* C12H16O3 (space group P21): r²SCAN+rVV10 C 2p orbital occupancy per atom 2.9, centroid of the occupied C 2p PDOS (E_VBM = 0) -4.66 eV, H 1s orbital occupancy per atom 0.7, centroid of the occupied H 1s PDOS (E_VBM = 0) -5.42 eV, O 2p orbital occupancy per atom 4.7, centroid of the occupied O 2p PDOS (E_VBM = 0) -3.78 eV
* LaBTeO5 (space group Pbca): r²SCAN electron density-of-states effective mass 3.2 m_0, effective density of states in the conduction band at room temperature 1.4e+20 per cm³, ΔE to next CB 0.00 eV, effective mass of a hole (m*h) 5.9 m_0, effective hole mass for density of states calculations 5.7 m_0, effective density of states at the valence band edge at room temperature 3.4e+20 per cm³